First-principles data

Formula	Space group	System	Method	Remark	Result
individual CH₄ molecule on an unsupported graphene monolayer containing a single-ring six-vacancy cluster with 6 N_C substitutions on its rim	-	dissociated and chemisorbed	r²SCAN+rVV10	one such state, which may not be the lowest	distance between the center of mass and the sheet midplane 1.11 Å; in-plane distance from the molecule's centre of mass to the defect centre 1.34 Å; Bader charge of the molecule's atoms together 1.05 e; shortest H(molecule)–N(sheet) distance 1.02 Å; shortest C(molecule)–N(sheet) distance 1.48 Å; longest C-H distance between the molecule's formerly bonded atoms 3.680 Å
an O vacancy in amorphous In-Ga-Zn oxide (In:Ga:Zn = 1:2:1)	-	171-atom sample no. 4, Fermi level at the conduction band minimum, against ½O2	HSE06	a learned potential made the glass; not checked against measurements; corrected for the glass's own relaxation	sum of the lowest formation energy and the long-range migration barrier, charge +2 3.91 eV
orthorhombic Mo₂C	Pbcn	Co atom occupying a Mo lattice site, Δμ_i ≤ 0 and vacancy E_f ≥ 0 as the only bounds on the rich limits, no limits from other compounds	optB86b-vdW on r²SCAN geometries	not checked against measurements	solution energy of Co under Mo-rich conditions, relative to bulk Co 1.11 eV; solution energy of Co under C-rich conditions, relative to bulk Co 0.83 eV
gaseous CoCl2(NH2)⁺	-	sextet, cation of: amidodichlorocobalt	ωB97X-D3(BJ)	-	distance from the cobalt centre to a ligand chlorine atom 2.043 Å; interatomic distance d(Co-N) 1.989 Å; Cl-Co-Cl bond angle 139 °; angle Cl-Co-N 111 °
4-layer MoSe₂ with AbA CaC AcA CaC stacking	-	stacking written from the bottom layer up, anion sites capitalized	rev-vdW-DF2	not checked against measurements	V_2 − V_1 (mean electrostatic potential at each layer's atoms, layers numbered from the bottom) 61.7 mV; V_3 − V_2 (mean electrostatic potential at each layer's atoms, layers numbered from the bottom) 0.6 mV; V_4 − V_3 (mean electrostatic potential at each layer's atoms, layers numbered from the bottom) -9.7 mV
tetragonal (P42/nmc) Hf0.5Zr0.5O2 with N on 1.56% of the anion sites and F on 1.56% of the anion sites	-	stress-free, Hf₁₆Zr₁₆O₆₂NF SQS supercell, one configuration	r²SCAN+rVV10	-	mean Born charge of hafnium 5.28 e; mean Born charge of zirconium 5.39 e; mean Born charge of oxygen -2.67 e; mean Born charge of fluorine -1.65 e; mean Born charge of nitrogen -3.27 e
InAs	-	Sb atom occupying an In lattice site, charge +2, defect conc. 1E20 cm-3, w/o free-carrier scattering	r²SCAN + T-matrix and Boltzmann transport	this method missed its lab check on dopants that give free carriers; the defect's scattering is probably a little low; the host's gap nearly or wholly closes in this functional	LTC at 300 K with the defect modelled solely by changes in interatomic force constants 19.3 W/(m K)
face-centred cubic iridium with a clean, flat (110) surface	-	primitive surface unit cell	LAK + Boltzmann transport	the same calculation in r2SCAN missed its lab check	diffuse scattering fraction 1 - p (0 for specular scattering) 0.482; dρ/d(1/t) per surface in the thick-film limit, averaged over transport directions 3.42 μΩ cm nm; thickness-normalised excess resistivity Δρ·d for one surface of a thick film, current in the [1-10] direction 2.38 μΩ cm nm; thickness-normalised excess resistivity Δρ·d for one surface of a thick film, current in the [001] direction 4.45 μΩ cm nm; pre-relaxation diffuseness 1 - p of electron scattering (0 if perfectly specular) 0.470; dρ/d(1/t) per surface in the thick-film limit for specularity parameter p = 0 7.09 μΩ cm nm
amorphous Si₃N₄ surface with 4.3 NH₂ nm⁻² and 4.3 NH nm⁻²	-	Mo(CO)6 adsorbed on a full inhibitor layer of pivalic acid (bound by tBuCOOH + NH2* → C5H9O2* + NH3; 3.4 per nm²), A = 1.16 nm² per cell	r²SCAN+rVV10	one patch of a glass that a learned potential made; the slab has a lower form	shortest distance from the molecule's C to an inhibitor's H 2.69 Å; precursor Mo height above the top non-hydrogen atom of the undisturbed layer 2.9 Å; Q_Bader(adsorbate) -0.02 e
F adatom on the Mo(110) surface with an initial I areal density of 6.2 nm⁻²	-	in-plane cell area 1.12 nm²	r²SCAN+rVV10//rev-vdW-DF2	the same calculation in rev-vdW-DF2 missed its lab check on clean surfaces	adsorption energy (negative values indicate binding) -4.77 eV; change in adsorbate binding energy from the clean surface (positive = weakened, negative = strengthened) 0.37 eV
clean (100) surface of TiN	-	Si atom (bonded to N and 3 C) of intact adsorbed trimethyl(pyrrolidino)silane, adsorbed at a surface density of 0.86 × 10¹⁴ per cm²	RPBE ΔSCF on r²SCAN+rVV10 geometries	not checked against measurements; the hole is probably overscreened in this small cell	core-level Si 2p3/2 binding-energy shift (relative to Si bonded to N and 3 C in gaseous SiMe3(NC4H8), after adding the adsorbate-free surface's work function) -0.64 eV
monoclinic ZrO2	P21/c	Si on Zr's site next to interstitial O, charge 0, atom: Si with 5 O at 1.66 to 1.80 Å, part of the defect	PBEsol ΔSCF on r²SCAN geometries	such values missed their lab check; the frozen core may make Si's shifts 10 to 20% too large	Si 2p XPS chemical shift vs. Si on the Zr site (q = 0) 0.03 eV